Computed values

When the Mg₃Ag₂(112̄0) surface [R3̄m] is calculated with r2SCAN, the surface energy γ is 0.87 J/m².
When the CuHg₂BSe₄(102) surface [I4̄] is calculated with r2SCAN, the surface energy γ is 0.23 J/m².
We ran r2SCAN on the (1-11) surface of Ba7TiW8O32 [P1] and found that its surface energy γ is 0.50 J/m².
When the InSbSe(010) surface [Pm] is calculated with r2SCAN (remark: perhaps lowered by a distortion), the surface energy γ is 0.57 J/m².
We ran r2SCAN+rVV10 on the Cd₂Ge₂As₃P(001) surface [C2] and found that its surface energy γ is 0.80 J/m².
We ran r2SCAN on the TiSn₄O₁₀(210) surface [P4̄2₁m] and found that its surface energy γ is 1.50 J/m².
We ran r2SCAN on the (041) surface of Sc2ZrCo [Cmcm] (no spin) and found that its surface energy γ is 1.47 J/m².
We ran r2SCAN+rVV10 on the (10-11) surface of Ba3Bi2MgO9 [P63/mmc] (remark: perhaps lowered by a distortion) and found that its surface energy γ is 1.19 J/m².